| compound | symmetry | theory | result | measured |
|---|---|---|---|---|
| GaLiK2As2 | Pmmn | r²SCAN+rVV10 | theoretical density 3.20 g/cm^3; E_hull (compound itself excluded from the hull) 86 meV per atom; cohesive energy (E_coh) 2.74 eV per atom | - |
| rock-salt CoO | Fm-3m | DFT-r2SCAN | formation enthalpy -1.07 eV per atom | formation enthalpy = -237.9 kJ/mol, or -1.233 eV/atom |
| Mn4Nb2Si5 | Ibam | DFT-r2SCAN | maximum atomic magnetic moment μ_max 2.62 μB; μ_0M_s 0.00 T; absolute spin polarisation at the Fermi level 0.0 %; energy by which FM order is favored over the best competing order -48 meV per magnetic atom | - |
| RuNi2Se6 | P2_1/c | DFT-r2SCAN | magnetic moment per atom 0.00 μB per atom | - |